DFT results

| Crystal | Space group | Functional | Calculated single-layer band gap [eV] |
|---|---|---|---|
| Y(SH)2Cl | P21/m | r2SCAN+rVV10 | 2.90 |